Relaxed structures from a DFT study of an Al vacancy near the interface of SiO2 on the polar faces of Al0.25Ga0.75N

They can include metastable forms and reference structures, such as a clean host or a free molecule. Learned potentials proposed many of the starting structures, and made any amorphous part.

A periodic cell (Al19Ga59H6N75O73Si33, charge +1), relaxed in r2SCAN:
265
Lattice="11.4786 0 0 -0.4415 11.4701 0 0.8757 -0.6175 24.9292" pbc="T T T"
N 8.519 7.12 0.526
N 2.35 8.842 0.465
N 4.659 11.126 0.539
N 5.538 8.22 0.624
N 9.495 4.164 0.688
N 7.293 1.925 0.815
N 0.233 6.464 0.791
N 10.802 9.566 0.845
N 7.855 10.376 0.838
N 1.965 0.458 0.864
N 10.452 1.141 0.91
N 4.288 2.819 0.932
N 1.121 3.423 0.906
N 3.608 5.856 1.13
Ga 4.151 9.365 1.203
Ga 6.831 0.114 1.314
Ga 3.847 0.935 1.286
Ga 7.952 5.306 1.254
Ga 10.305 7.71 1.264
Ga 7.268 8.545 1.301
Al 1.101 10.103 1.278
Ga 9.08 2.391 1.388
Ga 6.118 3.417 1.39
Ga 11.207 4.715 1.403
Ga 1.931 7.138 1.404
Al 9.54 10.875 1.441
Al 0.654 1.668 1.468
Ga 2.86 3.931 1.537
N 4.831 6.078 1.741
N 4.838 6.2 3.123
N 10.277 7.754 3.232
N 4.104 9.26 3.211
N 1.122 10.02 3.198
N 6.794 0.115 3.271
N 3.758 0.898 3.263
N 0.645 1.659 3.327
N 9.001 2.425 3.33
N 5.934 3.248 3.345
N 11.183 4.711 3.33
N 8.045 5.483 3.256
N 1.933 7.067 3.341
N 7.173 8.507 3.252
N 9.468 10.818 3.31
N 2.808 3.995 3.425
Al 5.437 8.073 3.82
Ga 1.983 0.36 3.88
Ga 10.342 1.14 3.94
Ga 7.226 1.903 3.931
Ga 9.398 4.224 3.938
Al 6.367 4.965 3.905
Ga 0.126 6.513 3.93
Ga 8.521 7.254 3.902
Al 2.388 8.815 3.921
Ga 10.803 9.533 3.877
Ga 7.68 10.307 3.908
Ga 4.597 11.062 3.908
Ga 4.177 2.673 3.953
Ga 1.019 3.431 3.991
Al 3.138 5.757 3.966
N 5.409 8.029 5.727
N 1.955 0.367 5.822
N 6.31 5.012 5.784
N 3.227 5.781 5.83
N 2.409 8.771 5.83
N 10.788 9.537 5.82
N 10.329 1.134 5.868
N 7.198 1.868 5.874
N 4.133 2.672 5.884
N 0.997 3.463 5.907
N 9.441 4.236 5.879
N 0.182 6.474 5.883
N 8.53 7.272 5.851
N 7.629 10.333 5.864
N 4.612 11.029 5.871
Al 4.15 9.277 6.448
Al 6.776 0.115 6.477
Ga 3.714 0.86 6.487
Ga 0.625 1.636 6.494
Ga 8.985 2.416 6.462
Ga 5.91 3.21 6.489
Ga 2.789 3.968 6.475
Al 11.182 4.717 6.481
Ga 8.081 5.491 6.517
Ga 5.008 6.272 6.514
Al 1.922 7.017 6.45
Ga 10.304 7.775 6.485
Ga 7.178 8.528 6.487
Ga 1.063 10.065 6.478
Ga 9.439 10.801 6.457
N 1.933 6.982 8.339
N 6.769 0.13 8.372
N 3.683 0.905 8.435
N 0.659 1.592 8.429
N 8.983 2.401 8.377
N 5.875 3.25 8.436
N 2.818 3.936 8.4
N 11.187 4.688 8.356
N 10.283 7.794 8.423
N 7.134 8.5 8.45
N 4.191 9.249 8.358
N 1.076 10.118 8.435
N 9.448 10.785 8.388
N 8.036 5.463 8.463
N 5.064 6.266 8.494
Al 4.127 2.694 8.949
Ga 2.391 8.781 8.931
Ga 10.316 1.119 8.986
Ga 7.215 1.927 9.03
Ga 9.418 4.182 9.028
Ga 3.277 5.704 9.046
Ga 0.122 6.484 8.965
Ga 7.665 10.301 9.002
Ga 4.571 11.061 9.033
Al 1.97 0.389 9.07
Ga 1.036 3.408 9.053
Al 6.326 4.97 9.14
Ga 8.518 7.26 9.108
Ga 10.787 9.56 9.097
Al 5.428 8.028 9.157
N 4.095 2.744 10.781
N 10.308 1.133 10.887
N 9.437 4.117 10.936
N 0.161 6.505 10.886
N 2.37 8.704 10.86
N 7.701 10.303 10.917
N 2.005 0.408 11.015
N 7.259 1.929 10.978
N 0.999 3.324 10.993
N 3.209 5.738 11.025
N 8.541 7.256 11.045
N 4.539 11.037 11.017
N 6.321 4.946 11.095
N 5.348 8.091 11.145
N 10.838 9.595 11.092
Al 1.883 6.972 11.207
Ga 6.8 0.124 11.523
Ga 3.819 1.022 11.534
Ga 11.202 4.686 11.533
Al 0.559 1.554 11.575
Al 9.026 2.382 11.566
Ga 5.825 3.096 11.582
Ga 1.19 10.069 11.601
Ga 9.439 10.845 11.553
Ga 2.756 3.906 11.661
Ga 8.165 5.422 11.668
Ga 7.224 8.551 11.684
Al 3.951 9.351 11.663
Ga 4.981 6.226 11.808
Ga 10.333 7.756 11.758
O 5.056 1.954 13.023
O 2.659 9.763 13.111
O 11.718 0.964 13.189
H 2.811 3.794 13.177
O 6.948 -0.064 13.292
O 9.307 2.135 13.257
O 11.386 5.134 13.276
H 10.526 7.863 13.274
O 8.688 5.258 13.383
O 7.536 8.913 13.45
O 4.994 6.022 13.63
O 9.095 11.036 13.725
Si 10.297 1.084 13.964
Si 7.51 10.407 14.034
Si 10.076 5.228 14.198
Si 5.186 2.247 14.639
O 3.259 7.678 14.581
Si 2.995 9.262 14.674
O 6.366 3.386 14.759
O 4.4 10.01 14.888
Si 4.129 6.346 14.953
O 3.711 2.694 15.13
O 10.133 3.987 15.227
O 2.987 5.216 15.232
O 10.088 6.537 15.19
O 10.613 1.444 15.505
O 5.587 0.99 15.558
O 6.931 10.469 15.554
O 1.133 3.229 15.676
Si 2.671 3.733 15.802
O 1.881 9.515 15.819
Si 5.377 10.889 15.833
O 7.736 5.563 15.893
Si 11.05 2.943 16.016
Si 7.102 4.049 16.058
O 5.02 6.578 16.332
Si 8.929 6.641 16.294
O 8.606 8.235 16.527
O 10.901 9.614 16.645
O 8.109 2.98 16.738
O 5.897 4.254 17.13
Si 0.949 9.339 17.153
O 4.898 10.513 17.321
O 2.961 3.76 17.372
Si 9.451 9.359 17.351
O 10.601 3.048 17.583
O 8.595 10.714 17.632
Si 5.566 5.75 17.655
O 9.445 6.148 17.754
O 1.053 7.874 17.887
Si 9.044 2.938 18.074
O 1.42 10.458 18.247
O 6.894 6.253 18.497
Si 3.108 4.585 18.727
O 4.364 5.613 18.723
O 8.862 1.561 18.88
Si 8.404 5.747 18.928
O 9.85 8.87 18.851
Si 4.915 10.969 18.866
Si 8.451 0.01 18.958
O 4.444 0.841 19.044
O 1.803 5.503 18.981
O 8.539 4.13 19.073
O 6.872 -0.083 19.17
Si 1.356 7.032 19.264
O 4.436 9.682 19.75
Si 1.665 -0.434 19.76
O 3.367 3.394 19.785
O 2.04 1.135 19.896
Si 3.523 1.801 19.987
O 2.569 7.794 20.014
Si 9.922 9.793 20.191
O 11.182 10.795 20.211
O 8.885 6.429 20.312
O 11.553 6.863 20.262
O 8.637 10.755 20.27
Si 3.271 9.075 20.704
O 2.167 10.258 20.826
Si 10.171 7.079 21.061
O 9.993 8.668 21.33
O 4.25 1.793 21.431
O 5.692 -0.415 22.047
O 3.675 8.598 22.221
Si 5.222 1.05 22.443
O 10.138 6.419 22.579
O 6.562 1.871 22.871
O 6.233 8.582 22.981
Ga 7.23 3.477 23.26
O 11.656 4.277 23.323
O 1.669 7.242 23.261
O 10.324 1.932 23.354
O 8.896 4.066 23.395
O 7.49 6.229 23.442
O 1.641 0.884 23.478
Ga 6.061 10.293 23.467
O 7.789 10.883 23.529
O 4.842 6.559 23.635
O 8.819 8.324 23.626
Si 2.765 8.367 23.555
O 10.387 10.363 23.572
O 4.222 0.725 23.744
Si 9.03 6.739 23.718
O 2.113 9.87 23.692
Si 10.372 3.457 23.825
O 5.669 4.101 23.831
Ga 1.377 5.537 23.808
Ga 11.378 0.58 23.858
O 3.028 4.663 23.909
Si 6.293 7.286 23.866
Si 2.814 -0.032 24.036
Si 8.923 9.873 23.996
Si 4.518 5.106 24.21
H 8.189 1.236 24.722
H 5.117 2.258 24.848
H 2.051 2.818 24.813
H 11.607 9.034 24.754

A periodic cell (Al19Ga59H6N75O73Si33, charge +1), relaxed in r2SCAN:
265
Lattice="11.4786 0 0 -0.4415 11.4701 0 0.8757 -0.6175 24.9292" pbc="T T T"
N 6.723 4.68 0.28
N 2.3 8.862 0.429
N 8.543 7.224 0.495
N 3.02 5.65 0.63
N 5.53 8.196 0.624
N 4.642 11.09 0.572
N 0.139 6.476 0.734
N 7.338 1.829 0.837
N 9.488 4.154 0.822
N 7.852 10.358 0.838
N 1.933 0.449 0.87
N 10.431 1.137 0.938
N 4.232 2.749 0.901
N 1.073 3.387 0.882
N 10.797 9.608 0.861
Ga 4.11 9.312 1.216
Ga 6.822 0.053 1.348
Ga 3.801 0.885 1.312
Ga 8.15 5.508 1.335
Ga 1.929 7.066 1.279
Ga 10.325 7.771 1.274
Ga 7.247 8.558 1.329
Al 1.095 10.099 1.304
Ga 6.053 3.126 1.368
Ga 11.252 4.726 1.407
Al 0.639 1.663 1.49
Ga 9.076 2.362 1.479
Ga 2.85 3.985 1.451
Al 9.528 10.876 1.468
N 10.303 7.76 3.242
N 4.129 9.267 3.22
N 1.139 10.02 3.214
N 6.807 0.114 3.298
N 3.773 0.899 3.276
N 0.664 1.667 3.345
N 5.978 3.257 3.292
N 11.22 4.721 3.332
N 8.07 5.491 3.256
N 1.989 7.05 3.261
N 7.203 8.531 3.271
N 9.483 10.826 3.333
N 9.021 2.422 3.392
N 2.848 4.017 3.368
N 5.035 6.255 3.503
Al 5.455 8.032 3.848
Ga 1.999 0.362 3.894
Ga 4.186 2.7 3.919
Ga 9.438 4.233 3.948
Al 6.351 5.004 3.913
Al 3.281 5.781 3.899
Ga 0.197 6.522 3.906
Ga 8.543 7.277 3.925
Al 2.417 8.79 3.894
Ga 10.823 9.538 3.892
Ga 7.698 10.312 3.938
Ga 4.606 11.051 3.92
Ga 10.373 1.141 3.974
Ga 7.239 1.902 3.959
Ga 1.079 3.454 3.975
N 1.978 0.37 5.834
N 6.366 4.986 5.819
N 3.249 5.781 5.824
N 5.452 8.069 5.789
N 2.435 8.767 5.819
N 10.811 9.543 5.834
N 10.356 1.138 5.896
N 7.218 1.868 5.892
N 4.164 2.681 5.862
N 1.032 3.467 5.898
N 9.476 4.243 5.886
N 0.214 6.483 5.872
N 8.556 7.276 5.868
N 7.659 10.342 5.89
N 4.631 11.039 5.884
Al 1.955 7.015 6.437
Al 6.795 0.116 6.491
Ga 3.739 0.875 6.481
Ga 0.656 1.647 6.497
Ga 9.009 2.423 6.467
Ga 5.932 3.209 6.502
Ga 2.822 3.982 6.459
Al 11.221 4.724 6.47
Ga 8.115 5.491 6.529
Ga 5.04 6.277 6.481
Ga 10.338 7.774 6.483
Ga 7.207 8.539 6.511
Al 4.17 9.287 6.459
Ga 1.094 10.063 6.475
Ga 9.467 10.806 6.475
N 1.958 6.984 8.337
N 6.79 0.133 8.386
N 3.703 0.913 8.435
N 0.683 1.598 8.436
N 9.004 2.405 8.384
N 5.895 3.248 8.449
N 2.844 3.939 8.395
N 11.214 4.691 8.353
N 10.31 7.795 8.428
N 4.208 9.257 8.372
N 1.099 10.121 8.438
N 9.472 10.788 8.407
N 8.065 5.467 8.478
N 5.091 6.269 8.49
N 7.165 8.505 8.475
Ga 2.412 8.784 8.931
Ga 10.34 1.125 8.991
Ga 7.237 1.93 9.037
Al 4.146 2.696 8.951
Ga 1.064 3.413 9.048
Ga 9.447 4.185 9.028
Ga 3.307 5.708 9.033
Ga 0.15 6.485 8.961
Ga 7.688 10.308 9.015
Ga 4.588 11.068 9.037
Al 1.993 0.394 9.071
Al 6.344 4.975 9.136
Ga 8.546 7.263 9.113
Ga 10.814 9.562 9.1
Al 5.448 8.028 9.153
N 4.109 2.748 10.785
N 10.325 1.137 10.893
N 9.459 4.119 10.936
N 0.183 6.508 10.889
N 2.389 8.706 10.862
N 7.719 10.307 10.93
N 2.022 0.412 11.02
N 7.276 1.932 10.988
N 1.017 3.328 10.994
N 3.229 5.738 11.018
N 4.554 11.041 11.021
N 6.337 4.947 11.095
N 8.562 7.256 11.055
N 5.367 8.092 11.148
N 10.858 9.596 11.102
Al 1.908 6.974 11.201
Ga 6.814 0.126 11.528
Ga 3.834 1.024 11.547
Ga 11.222 4.688 11.533
Al 0.576 1.556 11.581
Al 9.042 2.385 11.571
Ga 5.839 3.097 11.583
Ga 1.214 10.073 11.611
Ga 9.457 10.848 11.559
Ga 2.775 3.912 11.653
Ga 8.176 5.419 11.661
Ga 7.239 8.554 11.688
Al 3.971 9.354 11.658
Ga 4.997 6.228 11.805
Ga 10.357 7.758 11.75
O 5.049 1.933 13.02
O 2.65 9.776 13.108
O 11.726 0.966 13.197
H 2.819 3.801 13.173
O 6.953 -0.064 13.297
O 9.319 2.139 13.262
O 11.378 5.132 13.28
H 10.531 7.853 13.275
O 8.68 5.222 13.379
O 7.547 8.912 13.456
O 4.991 6.013 13.627
O 9.099 11.038 13.734
Si 10.303 1.084 13.969
Si 7.514 10.406 14.04
Si 10.067 5.218 14.199
O 3.23 7.662 14.545
Si 5.168 2.223 14.638
Si 2.978 9.248 14.663
O 6.348 3.364 14.754
Si 4.108 6.337 14.938
O 4.393 9.976 14.883
O 3.691 2.678 15.118
O 10.129 3.995 15.246
O 2.971 5.202 15.215
O 10.056 6.544 15.167
O 10.606 1.444 15.512
O 5.558 0.962 15.558
O 6.919 10.459 15.554
O 1.121 3.223 15.685
Si 2.66 3.722 15.799
O 1.861 9.492 15.806
Si 5.361 10.861 15.833
O 7.706 5.564 15.865
Si 11.039 2.939 16.031
Si 7.077 4.048 16.045
O 4.984 6.583 16.322
Si 8.895 6.644 16.274
O 8.576 8.238 16.511
O 10.874 9.607 16.626
O 8.09 2.99 16.732
O 5.868 4.258 17.11
Si 0.921 9.325 17.137
Si 9.423 9.361 17.337
O 4.884 10.467 17.317
O 2.962 3.753 17.364
O 10.577 3.04 17.594
Si 5.531 5.752 17.642
O 8.571 10.718 17.624
O 9.413 6.144 17.729
O 1.013 7.858 17.872
Si 9.015 2.94 18.073
O 1.395 10.45 18.223
O 6.864 6.259 18.47
Si 3.091 4.571 18.727
O 4.338 5.611 18.717
O 9.822 8.872 18.836
O 8.814 1.562 18.872
Si 8.37 5.752 18.905
Si 4.881 10.945 18.858
Si 8.414 0.007 18.95
O 4.411 0.821 18.989
O 1.774 5.481 18.96
O 8.514 4.138 19.067
O 6.837 -0.103 19.165
Si 1.323 7.008 19.245
Si 1.635 -0.434 19.733
O 3.362 3.376 19.774
O 4.392 9.677 19.766
O 2.033 1.126 19.885
Si 3.522 1.782 19.965
O 2.537 7.771 19.987
O 11.518 6.837 20.246
Si 9.899 9.809 20.168
O 11.14 10.831 20.161
O 8.841 6.46 20.278
O 8.602 10.752 20.261
Si 3.213 9.054 20.699
O 2.102 10.229 20.803
Si 10.131 7.097 21.024
O 10 8.686 21.307
O 4.284 1.742 21.383
O 5.681 -0.429 22.083
O 3.573 8.562 22.225
Si 5.196 1.036 22.472
O 10.054 6.44 22.546
O 6.483 1.843 23.065
O 6.149 8.552 23.068
O 5.033 3.995 23.189
O 2.62 4.896 23.195
O 1.391 7.441 23.321
O 10.24 1.937 23.428
O 11.292 4.39 23.352
O 7.465 6.205 23.421
O 8.184 -0.581 23.546
O 1.583 0.946 23.513
Ga 6.712 3.584 23.466
Ga 6.021 10.283 23.514
O 4.784 6.509 23.588
Si 2.632 8.424 23.553
O 8.737 8.37 23.557
O 2.037 9.942 23.642
O 10.35 10.383 23.564
O 4.154 0.727 23.73
Ga 1.066 5.679 23.708
Si 8.98 6.809 23.696
Si 4.064 5.083 23.84
Ga 11.335 0.591 23.893
O 8.544 3.785 23.925
Si 6.21 7.199 23.879
Si 2.75 0.004 24.045
Si 10.251 3.407 24.017
Si 8.891 9.894 23.995
H 8.237 1.169 24.741
H 5.034 2.122 24.816
H 1.975 2.762 24.786
H 11.614 9.059 24.767

A periodic cell (Al19Ga59H6N75O73Si33, net moment 1 μB), relaxed in r2SCAN:
265
Lattice="11.4786 0 0 -0.4415 11.4701 0 0.8757 -0.6175 24.9292" pbc="T T T"
N 5.475 4.699 0.303
N 4.16 5.022 0.257
N 8.515 7.206 0.498
N 2.302 8.862 0.456
N 5.512 8.149 0.65
N 4.626 11.05 0.566
N 9.445 4.183 0.705
N 0.193 6.454 0.717
N 7.235 1.972 0.828
N 1.116 3.423 0.841
N 10.755 9.585 0.842
N 1.865 0.399 0.855
N 10.401 1.174 0.926
N 7.824 10.39 0.852
N 4.125 2.486 0.979
Ga 10.294 7.753 1.243
Ga 6.786 0.115 1.311
Ga 8.249 5.523 1.344
Ga 7.188 8.571 1.328
Ga 4.169 9.283 1.254
Al 1.043 10.094 1.298
Ga 3.737 0.717 1.364
Ga 9.02 2.405 1.416
Ga 5.846 3.157 1.443
Ga 2.934 3.913 1.381
Ga 11.235 4.695 1.37
Ga 1.782 7.254 1.366
Al 0.63 1.679 1.456
Al 9.501 10.897 1.453
N 8.048 5.46 3.233
N 1.989 7.027 3.249
N 10.29 7.727 3.213
N 4.124 9.247 3.247
N 1.113 9.983 3.207
N 6.786 0.116 3.278
N 3.732 0.836 3.323
N 0.653 1.66 3.318
N 8.992 2.417 3.348
N 2.842 4.016 3.312
N 11.193 4.697 3.296
N 7.188 8.522 3.275
N 9.472 10.819 3.319
N 5.93 3.233 3.353
N 5.026 6.231 3.485
Ga 1.96 0.335 3.904
Ga 10.351 1.143 3.941
Ga 4.148 2.663 3.927
Ga 1.081 3.449 3.941
Ga 9.414 4.206 3.942
Al 6.286 5.014 3.913
Al 3.338 5.76 3.899
Ga 0.17 6.485 3.902
Ga 8.511 7.266 3.912
Al 5.436 7.958 3.852
Al 2.422 8.787 3.91
Ga 10.794 9.517 3.88
Ga 7.672 10.305 3.917
Ga 4.603 11.022 3.939
Ga 7.213 1.897 3.951
N 1.948 0.348 5.84
N 6.37 4.958 5.828
N 3.215 5.758 5.824
N 5.442 8.067 5.802
N 2.419 8.748 5.824
N 10.79 9.523 5.822
N 10.339 1.13 5.871
N 7.207 1.85 5.89
N 4.135 2.664 5.87
N 1.018 3.453 5.87
N 9.466 4.227 5.874
N 0.199 6.466 5.856
N 8.54 7.256 5.854
N 7.645 10.333 5.877
N 4.62 11.025 5.901
Ga 5.03 6.259 6.435
Al 1.944 6.99 6.439
Al 6.785 0.103 6.49
Ga 3.719 0.857 6.479
Ga 0.634 1.638 6.483
Ga 8.992 2.408 6.459
Ga 5.918 3.197 6.494
Ga 2.801 3.972 6.461
Al 11.208 4.704 6.459
Ga 8.095 5.47 6.529
Ga 10.316 7.756 6.473
Ga 7.187 8.527 6.503
Al 4.167 9.269 6.465
Ga 1.072 10.04 6.473
Ga 9.447 10.797 6.457
N 11.203 4.677 8.342
N 1.941 6.974 8.338
N 6.78 0.12 8.387
N 3.688 0.898 8.436
N 0.667 1.589 8.425
N 8.993 2.395 8.378
N 5.881 3.231 8.449
N 2.828 3.924 8.397
N 10.296 7.781 8.417
N 4.192 9.246 8.379
N 1.083 10.106 8.434
N 9.459 10.779 8.393
N 8.059 5.455 8.479
N 5.08 6.255 8.48
N 7.158 8.494 8.472
Al 4.133 2.684 8.948
Ga 2.398 8.771 8.928
Ga 10.327 1.114 8.982
Ga 7.224 1.92 9.033
Ga 1.052 3.402 9.047
Ga 9.436 4.175 9.026
Ga 3.301 5.695 9.022
Ga 0.134 6.472 8.955
Ga 7.677 10.293 9.01
Ga 4.577 11.056 9.033
Al 1.976 0.382 9.059
Al 6.332 4.964 9.124
Ga 8.533 7.251 9.113
Al 5.439 8.011 9.141
Ga 10.797 9.548 9.088
N 4.1 2.735 10.783
N 10.316 1.127 10.886
N 9.45 4.109 10.936
N 0.17 6.494 10.88
N 2.377 8.695 10.862
N 7.71 10.299 10.928
N 2.008 0.399 11.01
N 7.269 1.923 10.984
N 1.008 3.316 10.992
N 3.221 5.728 11.014
N 4.547 11.032 11.023
N 6.33 4.939 11.092
N 8.555 7.25 11.055
N 5.359 8.083 11.145
N 10.846 9.585 11.088
Al 1.895 6.959 11.185
Ga 6.808 0.119 11.528
Ga 3.822 1.012 11.527
Ga 11.214 4.678 11.53
Ga 9.45 10.838 11.542
Al 0.566 1.546 11.573
Al 9.035 2.376 11.566
Ga 5.833 3.091 11.577
Ga 1.197 10.06 11.593
Ga 2.766 3.902 11.655
Ga 8.173 5.413 11.66
Ga 7.232 8.544 11.687
Al 3.962 9.341 11.653
Ga 4.99 6.22 11.796
Ga 10.348 7.747 11.755
O 5.063 1.958 13.029
O 2.662 9.763 13.109
O 11.723 0.956 13.19
H 2.814 3.795 13.174
O 6.954 -0.061 13.3
O 9.316 2.13 13.258
O 11.388 5.131 13.275
H 10.553 7.859 13.27
O 8.688 5.247 13.381
O 7.533 8.912 13.459
O 4.995 6.022 13.624
O 9.097 11.032 13.748
Si 10.303 1.077 13.967
Si 7.51 10.406 14.043
Si 10.077 5.227 14.193
Si 5.192 2.253 14.64
O 3.265 7.683 14.582
Si 2.996 9.265 14.67
O 6.372 3.392 14.762
Si 4.134 6.349 14.947
O 4.394 10.02 14.896
O 3.719 2.701 15.141
O 10.138 3.992 15.23
O 2.991 5.222 15.233
O 10.086 6.541 15.18
O 10.623 1.449 15.506
O 5.595 0.997 15.563
O 6.921 10.465 15.563
O 1.141 3.234 15.677
Si 2.677 3.74 15.809
O 1.879 9.514 15.814
Si 5.37 10.895 15.844
O 7.736 5.571 15.886
Si 11.057 2.947 16.016
Si 7.105 4.058 16.058
O 5.027 6.585 16.323
Si 8.93 6.65 16.286
O 8.609 8.245 16.519
O 10.902 9.621 16.638
O 8.114 2.992 16.741
O 5.898 4.262 17.129
Si 0.95 9.351 17.151
Si 9.452 9.369 17.346
O 4.877 10.531 17.331
O 2.957 3.775 17.38
O 10.608 3.056 17.582
O 8.603 10.729 17.624
Si 5.566 5.76 17.651
O 9.445 6.158 17.744
O 1.05 7.891 17.897
Si 9.051 2.952 18.076
O 1.42 10.484 18.23
O 6.896 6.269 18.48
Si 3.113 4.597 18.738
O 4.362 5.633 18.713
O 9.849 8.883 18.845
O 8.872 1.572 18.877
Si 8.401 5.763 18.921
Si 4.91 10.996 18.877
Si 8.453 0.023 18.951
O 1.807 5.519 18.988
O 6.875 -0.068 19.144
O 4.452 0.872 19.059
O 8.551 4.148 19.069
Si 1.354 7.045 19.274
Si 1.657 -0.4 19.741
O 3.371 3.413 19.797
O 4.427 9.715 19.767
O 2.043 1.163 19.884
Si 3.53 1.823 20.017
O 2.566 7.813 20.019
Si 9.924 9.814 20.181
O 11.166 10.837 20.172
O 8.877 6.472 20.288
O 11.548 6.865 20.267
O 8.628 10.76 20.263
Si 3.253 9.106 20.708
O 2.139 10.279 20.809
Si 10.16 7.102 21.055
O 10.021 8.695 21.322
O 4.228 1.793 21.464
O 5.809 -0.307 22.028
O 3.639 8.654 22.231
Si 5.193 1.078 22.515
O 5.501 4.424 22.499
O 10.08 6.438 22.565
O 6.157 8.576 23.006
O 6.326 1.973 23.244
O 1.616 7.244 23.226
O 11.524 4.295 23.314
O 10.228 1.95 23.38
Ga 6.956 3.724 23.359
O 7.422 6.266 23.438
O 1.568 0.874 23.49
O 8.757 4.083 23.503
Si 2.712 8.359 23.542
Ga 6.01 10.289 23.477
O 8.176 -0.564 23.581
O 2.919 4.638 23.556
Si 4.473 4.993 23.574
O 8.779 8.359 23.593
O 10.335 10.391 23.584
O 4.134 0.554 23.688
Ga 1.314 5.519 23.705
O 4.705 6.596 23.689
Si 8.955 6.773 23.684
O 1.972 9.82 23.67
Si 10.233 3.485 23.816
Ga 11.301 0.615 23.876
Si 6.191 7.282 23.912
Si 2.712 -0.095 24.022
Si 8.875 9.892 24.014
H 8.098 1.31 24.732
H 2.005 2.788 24.745
H 11.575 9.068 24.75
H 5.093 1.907 24.895
